{"compound": "RbNaAlF6", "space_group": "P312, No. 149", "method": "DFT-r2SCAN", "formation energy from the elements [eV atom⁻¹]": -3.01}
{"compound": "Mg12PtIn3", "space_group": "P4/mmm", "method": "DFT-r2SCAN", "formation energy from the elements [eV atom⁻¹]": -0.20}